DFT results

Ga1 Pt3 Si2 (P21/m) / r²SCAN / number of electrons in occupied 3p states per Si atom 2.7 / centre of gravity of the occupied Si 3p states with respect to the Fermi energy -4.84 eV
Ba3InZr2O9 (P-3m1) / HSE / maximum magnitude of the atomic-sphere moment μ(O) 0.13 μ_B